crystal, space group, method, remark, result
rhombohedral AuNa₂Rb₃Sb₂, No. 166, DFT-HSE06, -, computed direct band gap 1.92 eV; computed energy gap including spin-orbit interaction 1.19 eV; computed direct band gap with SOC 1.76 eV
orthorhombic Al₅As₃Se₃, No. 25, DFT-r2SCAN, -, computed direct band gap 1.67 eV
monoclinic BaRb₂O₂, No. 14, DFT-HSE06, -, computed direct band gap 2.92 eV; computed energy gap including spin-orbit interaction 2.91 eV
monoclinic TbAg(C₂O₄)(SO₄)·H₂O, No. 12, GW (G0W0@r²SCAN), 4f levels left out, computed direct band gap 5.92 eV; QP renormalization factor Z_VBM 0.78; renormalisation factor Z at the conduction-band minimum 0.80